Crystal & Space group & Method & Result \\
\hline
BaSm2CoO5 & Imm2 & r2SCAN+U & shear modulus 56 GPa; Young's modulus (Y) 148 GPa \\
Ca5Ga6O14 & Cmc21 & PBE0 & calculated bandgap energy 5.63 eV \\